DFT results

Compound	Symmetry	Case	Theory	Elastic strain energy [meV/atom]	τ [GPa]
wurtzite CdTe	P63mc	+0.75% shear strain between [0001] and [1-100]	Stillinger-Weber (force field)	0.085	0.106